Simulation summary

Q: What does r2SCAN+rVV10 give for PbC$_2$O$_4$ in C2/c (+1.6% biaxial strain in the (010) plane, other dimensions held)?
A: The strain energy per atom is 1.298 meV atom⁻¹ and the avg. in-plane stress (+ = tension) is 1.480 GPa.

Q: What does vdW-DF-C09 give for Rb$_2$Al$_2$PbSn in P4mm (+4.5% shear strain between [110] and [001])?
A: The strain energy per atom is 1.796 meV atom⁻¹ and the τ$_{shear}$ is 0.402 GPa.

Task: estimate the PET-OMAD-S (machine-learned potential) result for AgAuZnSiS$_4$ in I$\bar{4}$ (+1% biaxial strain in the (001) plane).
Answer: strain energy per atom 0.882 meV atom⁻¹ and avg. in-plane stress (+ = tension) 0.695 GPa

Q: What does r2SCAN give for Zn$_7$S$_5$SeTe in R3m (+1% uniaxial strain along [0001])?
A: The strain energy per atom is 0.694 meV atom⁻¹ and the σ$_{uniaxial}$ (tensile > 0) is 1.099 GPa.

Task: estimate the r2SCAN result for Pb$_3$Sn$_2$SSe$_4$ in R3m (-3% biaxial strain in the (0001) plane).
Answer: strain energy per atom 12.98 meV atom⁻¹ and avg. in-plane stress (+ = tension) -2.482 GPa

Task: estimate the SevenNet-l3i5+D3(BJ) (machine-learned potential) result for InGaS$_3$ in Cmc2$_1$ (+1.2% biaxial strain in the (010) plane).
Answer: strain energy per atom 2.323 meV atom⁻¹ and avg. in-plane stress (+ = tension) 1.381 GPa

Q: What does PET-OMat-S (machine-learned potential) give for CrNi$_6$Sn in P4/mmm (+1% uniaxial strain along [001])?
A: The strain energy per atom is 0.541 meV atom⁻¹ and the σ$_{uniaxial}$ (tensile > 0) is 1.475 GPa.

Q: What does PET-OMAD-S (machine-learned potential) give for B2 PdIn (+1.5% biaxial strain in the (111) plane)?
A: The strain energy per atom is 5.012 meV atom⁻¹ and the avg. in-plane stress (+ = tension) is 3.074 GPa.